[MS-B86bl] AgCu2Pt in Ama2: density of states N(E) averaged over approximately EF ± 0.2 eV = 0.361 states/eV per atom